Calculated properties

Ti3SeTe5 in P3m1 by rev-vdW-DF2 => density of states within about 0.2 eV of the Fermi level 0.490 states/eV per atom
Na6CdSn2 in C2/m, -3% biaxial strain in the (100) plane by DFT-PBEsol => density of states within about 0.2 eV of the Fermi level 0.175 states/eV per atom, energy relative to the unstrained cell 6.992 meV/atom, mean in-plane stress, positive in tension -1.165 GPa
Sc2MnCuIn4 intermetallic in Amm2 by DFT-PBEsol => density of states within about 0.2 eV of the Fermi level 0.700 states/eV per atom, spin polarisation near the Fermi level -46.40 %, largest spin moment on one atom 2.823 μB
ZrTi2W intermetallic in P4/mmm by DFT-HSE06 => density of states within about 0.2 eV of the Fermi level 1.053 states/eV per atom, mean Fermi velocity 4.077 10⁵ m/s
AuAgZn2In2 in P3m1, on the lattice of AuAgCu2In2 by DFT-PBEsol => density of states within about 0.2 eV of the Fermi level 0.320 states/eV per atom
Mo4IrRhCu2 intermetallic in P4/mmm, under biaxial strain of -1.5% in the (001) plane by DFT-HSE06 => density of states within about 0.2 eV of the Fermi level 0.695 states/eV per atom, energy relative to the unstrained cell 8.468 meV/atom, mean in-plane stress, positive in tension -7.140 GPa
WGe2 (tungsten digermanide) in I4/mmm, under biaxial strain of +1.2% in the (110) plane by DFT-r2SCAN => density of states within about 0.2 eV of the Fermi level 0.235 states/eV per atom, mean Fermi velocity 4.595 10⁵ m/s, energy relative to the unstrained cell 6.244 meV/atom, mean in-plane stress, positive in tension 5.287 GPa
V4CrMn intermetallic in P4/mmm, ε_biax = +2.4% in the (100) plane, all other strains zero by TASK => density of states within about 0.2 eV of the Fermi level 0.821 states/eV per atom
CoCu5Pd3 intermetallic in Imm2, external pressure of 20 GPa by DFT-PBEsol => density of states within about 0.2 eV of the Fermi level 0.888 states/eV per atom, spin polarisation near the Fermi level -64.94 %, largest spin moment on one atom 1.603 μB
TaCoRh6 in P4/mmm by DFT-HSE06 => density of states within about 0.2 eV of the Fermi level 0.435 states/eV per atom, spin polarisation near the Fermi level -4.69 %, largest spin moment on one atom 2.490 μB
W in Fd-3m, +2.25% biaxial strain in the (001) plane, other dimensions held by DFT-HSE06 => density of states within about 0.2 eV of the Fermi level 0.904 states/eV per atom
Cd2Hg2SeTe3 in R-3m by DFT-PBEsol (remark: doubtful) => density of states within about 0.2 eV of the Fermi level 0.529 states/eV per atom
TaCu8 intermetallic in I4/mmm by MS-PBEl => density of states within about 0.2 eV of the Fermi level 0.572 states/eV per atom
ZnGeN2 in R-3m by WC => density of states within about 0.2 eV of the Fermi level 0.342 states/eV per atom, mean Fermi velocity 3.545 10⁵ m/s
vanadium tantalum carbide (V2TaC2) in C2/c by AM05 => density of states within about 0.2 eV of the Fermi level 0.562 states/eV per atom
In2Al2P3Sb in R3m by DFT (LDA) => density of states within about 0.2 eV of the Fermi level 0.080 states/eV per atom
Zr6W intermetallic in R-3 by DFT-PBEsol => density of states within about 0.2 eV of the Fermi level 1.233 states/eV per atom
magnesium cerium ruthenium phosphide (MgCeRu2P2) in P-3m1 by DFT-PBEsol => density of states within about 0.2 eV of the Fermi level 0.998 states/eV per atom
Al2B2N3As in R3m by TASK => density of states within about 0.2 eV of the Fermi level 0.054 states/eV per atom
α-chromium metal by DFT-r2SCAN => density of states within about 0.2 eV of the Fermi level 0.620 states/eV per atom, mean Fermi velocity 5.644 10⁵ m/s
CoNi4 intermetallic in I4/m by DFT-HSE06 => density of states within about 0.2 eV of the Fermi level 0.283 states/eV per atom, spin polarisation near the Fermi level -32.91 %, largest spin moment on one atom 2.132 μB
Ir2Pd2SbAs in P4mm by DFT-HSE06 => density of states within about 0.2 eV of the Fermi level 0.117 states/eV per atom
VNbWRu3 intermetallic in P4mm, under biaxial strain of -0.8% in the (001) plane by OFR2 => density of states within about 0.2 eV of the Fermi level 0.928 states/eV per atom
Ta2Sn intermetallic in I4/mmm by DFT-r2SCAN => density of states within about 0.2 eV of the Fermi level 0.384 states/eV per atom, mean Fermi velocity 5.512 10⁵ m/s, shear modulus (Hill average) 91.04 GPa, Young's modulus (Hill average) 233.1 GPa, elastic constant C11 260.2 GPa, elastic constant C12 144.9 GPa
Pd2Cu3In2 intermetallic in C2/m, lattice fixed to that of Pd2Au3In2 by DFT-PBEsol => density of states within about 0.2 eV of the Fermi level 0.331 states/eV per atom, shear modulus (Hill average) 13.66 GPa, Young's modulus (Hill average) 37.79 GPa, Poisson's ratio (Hill average) 0.384, longitudinal speed of sound in a polycrystal 2.877 km/s, transverse speed of sound in a polycrystal 1.250 km/s
Au2PSe in R-3m by r2SCAN+SOC => density of states within about 0.2 eV of the Fermi level 0.431 states/eV per atom, mean Fermi velocity 7.979 10⁵ m/s
NbV5 intermetallic in Cmmm, under biaxial strain of -0.5% in the (001) plane by DFT-PBEsol => density of states within about 0.2 eV of the Fermi level 1.661 states/eV per atom, energy relative to the unstrained cell 0.586 meV/atom, mean in-plane stress, positive in tension -1.426 GPa
Cd2Hg3S3Se2 in R-3m by DFT-HSE06 => density of states within about 0.2 eV of the Fermi level 0.212 states/eV per atom
titanium iron nitride (Ti2FeN) in P63/mmc, lattice fixed to that of Hf2FeN by DFT-PBEsol (remark: doubtful) => density of states within about 0.2 eV of the Fermi level 1.013 states/eV per atom, magnetocrystalline anisotropy (positive for an easy axis) -0.100 meV/atom, magnetocrystalline anisotropy per volume (positive for an easy axis) -1.168 MJ/m³
Gd2Pd6In intermetallic in P-3m1 by r2SCAN+SOC (remark: doubtful) => density of states within about 0.2 eV of the Fermi level 0.355 states/eV per atom
calcium scandium antimonide (CaScSb2) in I4/mmm, under biaxial strain of +2.4% in the (001) plane by DFT-r2SCAN => density of states within about 0.2 eV of the Fermi level 0.668 states/eV per atom, mean in-plane stress, positive in tension 1.946 GPa
LaCoSb2 in P4/nmm by DFT-PBEsol => density of states within about 0.2 eV of the Fermi level 0.595 states/eV per atom, spin polarisation near the Fermi level 13.07 %, largest spin moment on one atom 0.805 μB, magnetocrystalline anisotropy (positive for an easy axis) 0.003 meV/atom, magnetocrystalline anisotropy per volume (positive for an easy axis) 0.023 MJ/m³, orbital moment of the most magnetic element 0.065 μB